DFT results

gas-phase abstraction Ru(cod)(CO)3 + H → Ru(cyclo[CH2CH2CHCHCH2CHCHCH])(CO)3 + H2, cod: 1,5-cyclooctadiene; PW6B95-D3(BJ)//ωB97X-D3(BJ) (remark: the same calculation in ωB97M-V missed its lab check on activation energies); activation enthalpy at 298 K (from separated reactants, doublet path): 1.6 kJ/mol
a-GeSe₂, one triplet O2 molecule, most stable site in a single supercell, center 3.61 Å from the nearest unperturbed host atom, shortest guest–host distance d(O–Se) = 3.49 Å, static; r2SCAN+rVV10 (remark: a learned potential made the glass; the search can miss sites where the gas takes an electron or reacts); Bader charge of the molecule: -0.05 e; share of the free molecule's spin that stays on it: 0.99; bond length in the molecule: 1.226 Å; largest displacement of an atom of the glass: 0.09 Å; strain energy of the glass: 0.00 eV
added hydrogen atom in amorphous Ta₇₅Si₂₅, one cell, ground-state site, nearby Ta at 1.99, 2.02, 2.07 and 2.11 Å; r2SCAN meta-GGA (remark: a learned potential made the glass); vibrational frequency of H in the fixed host (lowest of three modes): 939 cm⁻¹; vibrational frequency of H in the fixed host (middle of three modes): 1032 cm⁻¹; vibrational frequency of H in the fixed host (highest of three modes): 1129 cm⁻¹
O-vacancy defect with H and F added, near the a-SiO₂/a-InGaZnO₄ heterointerface, depth in a-SiO₂ = 1.6 Å, relative to interface 1; r2SCAN meta-GGA (remark: one site in one model; shallow levels aren't counted; includes a wider rearrangement of the stack); stable charge across the gap of amorphous InGaZnO4: 2 e
reaction Co(iPr-amd)2(g) + 2/3 Si3H8(g) → CoSi2(s) + 4 CH3CCH(g) + 2 CH3CN(g) + 26/3 H2(g) + N2(g), iPr-amd: N,N'-diisopropylacetamidinate; r2SCAN+rVV10//rev-vdW-DF2 (remark: this method missed its lab check, putting depositions too far uphill); electronic reaction energy: 12.57 eV; reaction free energy with each gas at 1 bar (200 °C): 0.99 eV; reaction free energy with each gas at 1 bar (300 °C): -1.00 eV; reaction free energy with each gas at 1 bar (400 °C): -3.00 eV
adsorbed H₂ on RhAl(110) (mixed Al/Rh termination, Cl precoverage 6.9 nm⁻²), 1.01 nm² surface supercell; RPBE//rev-vdW-DF2 (remark: the same calculation in rev-vdW-DF2 missed its lab check on clean surfaces; it may split as it lands); change in adsorption energy from the clean surface (positive if weaker): 0.16 eV
(10-10)-oriented β-Si₃N₄ with 4.5 NH₂ and 4.5 NH surface species per nm², band of the wag of NH2 bonded to Si (mixed with the motion of the slab's own bonds; 6 modes per cell), 1.3 nm² supercell; r2SCAN+rVV10 (remark: such values missed their lab check in r2SCAN+rVV10; less sure, as it couples to atoms that were held); harmonic wavenumber (intensity-weighted mean): 704 cm-1
amorphous In-Ga oxide (In:Ga = 2:1), O atom (bonded to 3 In and 1 Ga; to 3 In and 2 Ga without the defect; 2.93 Å from the defect) at an O vacancy (charge +2; the missing O was bonded to 3 Ga; nearest metals Ga at 2.2 Å, Ga at 2.5 Å, Ga at 2.6 Å, Ga at 2.8 Å and Ga at 3.1 Å); r2SCAN meta-GGA (remark: not checked against measurements; a learned potential made the glass; the structure isn't a minimum in HSE06; without the cell's charged background, about 0.2 eV higher per unit of positive charge; with the core hole its sign may differ); initial-state O 1s binding-energy shift (relative to its element's mean in the defect-free film): 0.30 eV; initial-state O 1s binding-energy shift (relative to the same atom without the defect): 0.17 eV